Calculated properties

Crystal	Space group	Method	Remark	Highest zone-center phonon [cm⁻¹]
Br2ClRb	Cm	PBEsol	without LO-TO splitting	224
Mg3Sc3Y	P63/m	PBEsol	without LO-TO splitting	230